Within HSE06 on r2SCAN geometries, a Zn atom (bonded to 4 O at 1.93 to 2.00 Å) in a-InGaZnO4 model prepared by cooling at 3 K/ps (defect-free, melt-quenched sample 7) (remark: such values missed their lab check; a learned potential made the glass) is found to have a C_Q (e²qQ/h) of ⁶⁷Zn of -12.0 MHz.

The reaction HfCp(OMe)3 → Hf(C5H5)(OMe)2* + OMe* (HfCp(OMe)3 = (cyclopentadienyl)trimethoxohafnium) at a full inhibitor layer of (dimethylamino)trimethylsilane (bound by SiMe3(NMe2) → SiC5H14N* + ½ H2; 1.9 per nm²) on bare Ru(0001) (1.57 nm² cell) was studied in rev-vdW-DF2//r2SCAN+rVV10 (remark: not checked against measurements; the inhibitors move aside, over an unknown barrier), where its reaction energy from the separated reactants to the adsorbed products equals -0.04 eV.

Within DFT-LDA, yttrium and tantalum co-doped tetragonal-phase ZrO2 (P42/nmc), at 12.5% and 12.5% of cation sites, respectively (zero pressure, one Zr24Y4Ta4O64 SQS) (remark: the same calculation in r2SCAN+rVV10 missed its lab check) is found to have an energy above the polar orthorhombic phase (Pca2_1) of -19.0 meV per formula unit.

Within DD-RSH-CAM, Cr_Zn in wurtzite zinc monoxide (remark: not converged with the cell's size; less sure for a partly filled d or f shell; the host's gap may be too wide; this method missed its lab check) is found to have a triple donor level (+3/+2) above E_v of 0.40 eV and a triple donor level (+3/+2) below E_c of 3.54 eV.

Within r2SCAN+rVV10, a 5-layer stack of WS2 in AbA BaB CbC BcB CbC stacking (stacking listed bottom to top, anions in uppercase) (remark: not checked against measurements) is found to have a mean electrostatic potential at the atomic positions in layer 5 referenced to that in layer 4 (bottom layer counted first) of -6.9 mV and an interlayer electron transfer from layer 4 up to layer 5 of 0.06 ×10¹² cm⁻².

A Cl atom (in Cl2Si; bonded to Si, and to Ir of the surface) of reacted SiH2Cl2 (split into Cl2Si (on Ir) and 2 × H (on Ir)) on adsorbate-free Ir (111) facet (at a coverage of 0.98/nm²) was studied in r2SCAN ΔSCF on r2SCAN+rVV10 geometries (remark: its lab check passed, but had no case like this; other products may be lower), where its Cl 2p3/2 core-electron binding energy (CEBE) from E_F on a scale anchored to one measured line equals 198.83 eV.

Within transition-state theory on r2SCAN+rVV10, tetrakis(dimethylamido)hafnium adsorbed on a full inhibitor layer of butylphosphonic acid (bound by BuPO3H2 → PC4H10O3* + ½ H2; 5.9 per nm²), less one molecule per cell, on bare (110) face of molybdenum (1.54 nm² supercell) (remark: not checked against measurements; the reference layer relaxed to a lower form; with estimated vibrations) is found to have a log10 of the molecular desorption rate constant in s⁻¹ at 150 °C of 12.9.

Within RPBE//r2SCAN+rVV10, the reaction H2(g) + Br* → H* + HBr(g) (exchange with a surface group; the two bonds swap partners) at a surface Ge atom on bromine-passivated germanium (001) surface with 2×1 periodicity (2.56 nm² surface cell) (remark: not checked against measurements) is found to have an E_a (relative to the adsorbed state) of 2.18 eV, a transition-state energy relative to the separated reactants of 2.21 eV and a reverse barrier height with respect to the products in their adsorbed state of 1.76 eV.

the Mg + Au system (two neutral atoms in free space) (lowest-energy electronic state found) was studied in scalar-relativistic r2SCAN, where its highest occupied molecular orbital energy at a separation of 0.6 Å equals -6.02 eV, its highest occupied molecular orbital energy at a separation of 0.7 Å equals -5.29 eV, its highest occupied molecular orbital energy at a separation of 0.8 Å equals -5.02 eV, its highest occupied molecular orbital energy at a separation of 0.9 Å equals -4.98 eV, its highest occupied molecular orbital energy at a separation of 1 Å equals -4.37 eV and its highest occupied molecular orbital energy at a separation of 1.1 Å equals -4.12 eV.

AlN(10-10), with one NH2 on each top Al and one H on each top N, after adsorbing 4.3 HCl per nm² (0.93 nm² cell) was studied in r2SCAN+rVV10, where its mean Bader charge (added Cl held by hydrogen bonds alone) equals -0.74 e.

Ag on N's site in HfN (space group Fm-3m) was studied in RPBE on r2SCAN geometries (remark: not checked against measurements), where its Ag impurity formation energy, referenced to bulk Ag and N2 equals 7.95 eV.

the gas-phase dissociative electron attachment e⁻ + SnF2(OH) → SnF(OH)⁻ + F was studied in r2SCAN-D4//ωB97X-D3(BJ) (remark: not checked against measurements), where its thermodynamic threshold energy at 0 K equals 2.04 eV.

Within HSE06 hybrid DFT, interstitial H in HfSiO4 (space group I41/amd) (net spin 1 μB at charge 0 and 0 μB at charge -1) (remark: one charge is never the lowest (negative U); one vibration describes it poorly; such barriers missed their lab check, and real ones can be far lower) is found to have a classical electron trapping barrier from configuration-coordinate potential energy curves, defect charge 0 before capture of 0.19 eV, a non-radiative electron-capture barrier by Marcus theory, starting from charge state 0 of 0.28 eV, a classical barrier to hole trapping by the defect in charge state -1, from configuration-coordinate curves of 0.56 eV and a Marcus-theory energy barrier to hole capture, initial charge -1 of 0.14 eV.

Within HSE06 ΔSCF on r2SCAN geometries, F_C-O_i in 4H-carborundum (4H polytype, charge +1, on the C site with 4 Si at 1.89 Å, atom: Si with 1 F at 1.74 Å and 3 C at 1.83 to 1.86 Å, 1.7 Å from the defect) (remark: such values missed their lab check; the frozen core may make Si's shifts 10 to 20% too large) is found to have a silicon 2p core-electron binding energy minus its value at the same site in the defect-free lattice of 1.67 eV and a Si 2p binding energy minus its site-averaged value in the defect-free lattice of 1.69 eV.

The reaction Si-O + HF → Si-F + H-O of one molecule with one Si-O bond in Si27C18O45H54 model of porous organosilicate glass (SiCOH) with two methyls for every three silicon atoms (local geometry of one 1.63 Å bond selected for low product-state energy: target Si linked to 3 O and 1 C, outgoing O to 2 Si with a bridging angle of 138°) was studied in r2SCAN+rVV10 (remark: the glass is a bond-switching model; the highest of 2 saddles), where its calculated supercell bandgap at the Γ point in the transition state equals 6.27 eV.

atomic Cl adsorbed on Si(111), with one OH on each top Si atom (surface coverage 0.87 /nm²) was studied in rev-vdW-DF2//r2SCAN+rVV10 (remark: not checked against measurements; a self-trapped state could be lower; the gap nearly closes, so it's sensitive to the cell and method; an idealized termination), where its adsorption energy (negative if bound) equals -2.46 eV and its adsorption energy with respect to 1/2 Cl2(g) equals -1.05 eV.

an isolated system of two neutral yttrium atoms (lowest-energy electronic state found) was studied in scalar-relativistic r2SCAN, where its energy difference ΔE between the second-lowest and lowest electronic configurations found at a separation of 0.9 Å equals 0.13 eV, its energy difference ΔE between the second-lowest and lowest electronic configurations found at a separation of 1 Å equals 0.52 eV, its energy difference ΔE between the second-lowest and lowest electronic configurations found at a separation of 1.1 Å equals 0.34 eV, its energy difference ΔE between the second-lowest and lowest electronic configurations found at a separation of 1.2 Å equals 0.12 eV, its energy difference ΔE between the second-lowest and lowest electronic configurations found at a separation of 1.3 Å equals 0.82 eV and its energy difference ΔE between the second-lowest and lowest electronic configurations found at a separation of 1.4 Å equals 0.79 eV.

An O atom (bonded to 2 In, 1 Ga and 1 Zn; 3.32 Å from the defect) at an O vacancy holding two H (charge +2; as one H on metal and a hydroxyl; the missing O was bonded to 3 In and 1 Zn; nearest metals In at 2.1 Å, In at 2.1 Å, In at 2.6 Å, Zn at 2.7 Å and In at 3.6 Å) in In-Ga-Zn oxide (amorphous, 5:1:3 metal atomic ratio) was studied in r2SCAN meta-GGA (remark: not checked against measurements; a learned potential made the glass; includes a lasting rearrangement of the glass; without the cell's charged background, about 0.2 eV higher per unit of positive charge; with the core hole its sign may differ), where its initial-state ΔBE(O 1s) vs. the O mean in the defect-free film equals 0.33 eV and its initial-state chemical shift of the O 1s XPS binding energy from the same atom's defect-free value equals -0.07 eV.

The initial uptake of SiCl4 with no inhibitor on bare Si0.5Ge0.5(100), with buckled dimers (p(2×2)) versus amorphous SiO2 with 4.1 OH per nm² (precursor at 10 Pa) was studied in transition-state theory on r2SCAN+rVV10 (no better than guessing on published processes) (remark: this method missed its lab check on sticking probabilities; first steps on ideal surfaces, not a film's selectivity; one patch of a glass that a learned potential made; the reference surface relaxed to a lower form; the slab has a lower form; this approach missed its lab check on selectivity; uptake on bare SiGe is rough), where its log10 of the uptake rate on bare SiGe over that on SiO2 (400 °C) equals 4.9 and its log10 of the uptake rate on bare SiGe over that on SiO2 (500 °C) equals 4.2.

the gas-phase dissociative electron attachment e⁻ + InMePh → InMe + Ph⁻ was studied in PBE0-D3(BJ)//ωB97X-D3(BJ) (remark: not checked against measurements), where its thermodynamic threshold energy at 0 K equals 0.61 eV.

Within rev-vdW-DF2, the band of the rock of CH3 bonded to O (4 modes per cell) at the reacting site after the step O-H* + Si(nPr)(OMe)3 → O-Si(nPr)(OMe)2* + MeOH on SiO2 (amorphous, surface OH: 4.1 nm⁻²) (cell area 1.5 nm²) (remark: not checked against measurements; one small patch, and a learned potential made the glass; the product may have lower forms) is found to have an absolute IR intensity A per cell (E-field perpendicular to the surface) of 17 km/mol.

Si-substituted rutile TiO2 (4 Si_Ti per 8-f.u. cell) (single SQS, zero stress, space group Cm, ideal rutile axes with a ≤ b) was studied in r2SCAN+rVV10 (remark: not checked against measurements; the cell is polar, so this may be a frozen ferroelectric's response; undoped rutile TiO2 comes out much too soft; includes local shifts around the defects), where its ionic polarization P_ion (nominal charges) equals 10.9 μC/cm2.

Within LAK + Boltzmann transport with a constant relaxation time, hexagonal Li3Zn2Sn4 (space group P6_3/mmc) (r2SCAN-optimized geometry) (remark: the same calculation in r2SCAN missed its lab check on Hall coefficients for a constant mean free path) is found to have a low-field ordinary Hall constant at 295 K for a field applied along the a direction (positive if hole-like) of 16.0 ×10⁻¹⁰ m³/C, a R_H (ordinary, B → 0, B ∥ c, T = 295 K, negative if electron-like) of 13.9 ×10⁻¹⁰ m³/C and an ordinary Hall coefficient R_0 in the weak-field limit at 295 K, averaged over directions (negative for electron-like carriers) of 15.3 ×10⁻¹⁰ m³/C.

Within HSE06-D3(BJ)//r2SCAN+rVV10, the ligand transfer F* + BCl3 → Cl* + BFCl2, which hands Cl to a top Al atom (originally bonded to 3 O and 3 F) on fluorinated α-Al2O3(0001), with 15.3 F per nm² (1.37 nm² cell) (remark: not checked against measurements; a surface atom is also pulled from its site; the product has a lower form) is found to have a ΔE_rxn (separated reactants → separated products) of 2.16 eV and a desorption energy of the volatile product of 0.44 eV.